Calculated properties

## Y3PtAu2 (P4/mmm)
r2SCAN results
DOS at the Fermi level (SOC included): 0.56 per eV per atom

## YMg5Au2 (Immm)
r2SCAN results
R(450 nm): 67 %
R(550 nm): 70 %
R(633 nm): 72 %
R(650 nm): 72 %

## Y6ScTe8 (Fm-3m)
r2SCAN+rVV10 results
400–700 nm absorption cross section per volume of a sphere in water in the small-particle limit: 11 μm²/μm³
700–1350 nm absorption cross section per volume of a sphere in water in the small-particle limit: 25 μm²/μm³

## Y3IrPt2In2Sn (Amm2)
r2SCAN results
formation enthalpy: -1.05 eV per atom

## Eu3Pt7B2 (R-3m), 151Eu Mössbauer spectrum
r2SCAN results
⟨δ⟩ relative to EuF3: -6.6 mm/s

## Eu2Ru2O7 (Fd-3m)
r2SCAN results
Js: 1.04 T
spin polarization at the Fermi level: 64 %

## La3Au4Ga7 (C2/m)
r2SCAN results
bare Drude plasma energy: 3.55 eV
unscreened plasma energy (minimum over polarisation directions): 2.96 eV
lowest volume plasmon energy Ep: 13.09 eV
plasmonic quality factor −ε1/ε2 at 633 nm: 0.48
solar absorptance at zero transmittance: 35 %
visible transmittance T_vis at a film thickness of 10 nm: 24 %

## LaAg5Se4 (Immm)
r2SCAN results
solar absorptance at zero transmittance: 71 %
visible transmittance T_vis at a film thickness of 10 nm: 58 %
hyperbolic bandwidth: 0.00 eV
avg. Im ε_inter for λ from 800 to 2500 nm: 2.6

## CaNiSb (I41md)
r2SCAN results
ρλ along the worst axis: 21.0 ×10⁻¹⁶ Ω m²

## BaIrSi (Cmce)
r2SCAN results
average partial charge on barium by Bader partitioning: 1.33 e
average partial charge on iridium by Bader partitioning: -2.21 e
average partial charge on silicon by Bader partitioning: 0.89 e

## K2PtS2 (Immm)
HSE06 results
computed Eg^dir: 3.05 eV
computed electronic band gap Eg with SOC included: 2.39 eV
computed min. direct gap (incl. SOC): 2.97 eV

## MnCrF4 (P21/c)
r2SCAN+U results
linear pressure coefficient of Eg: -37.3 meV/GPa
computed hydrostatic deformation potential of the gap (dE_g/dlnV): 2.99 eV
computed direct band gap deformation potential ∂Eg,dir/∂ln V: 2.81 eV
slope of ln(magnetic moment) vs. ln(volume): 0.07
bulk modulus B: 80.3 GPa

## Li3Mn2Cl8 (C2/m)
r2SCAN+U results
dNN(Mn–Cl): 2.34 Å
dNN(Li–Cl): 2.49 Å

## LaPO (Cmcm)
r2SCAN results
wavelength of the dip in reflectivity: 540 nm
reflectance at the dip: 14 %

## CsNa2TaO4 (I-42m)
r2SCAN results
VB1–VB2 splitting: 0.00 eV

## Fe2NbTe3 (P21/m)
HSE06 results
computed VBM–CBM gap: 0.00 eV